Simulation summary

orthorhombic MgZnSn4O10 (Amm2), substitutional In impurity at the Sn site (site 1 of 2), 1 in 12 by DFT-r2SCAN -> largest spin moment on one atom 0.142 μB
rhombohedral Li3CaMnN3 (R-3) by DFT-PBE -> largest spin moment on one atom 1.574 μB
monoclinic MnCdV2O7 (C2) by DFT (LDA) (remark: not the ground state) -> largest spin moment on one atom 3.503 μB, energy of mixing from Mn2V2O7 and Cd2V2O7 in the C2/m structure 2.529 meV/atom
tetragonal CrTaO4 (I41md) by DFT-PBE -> largest spin moment on one atom 2.941 μB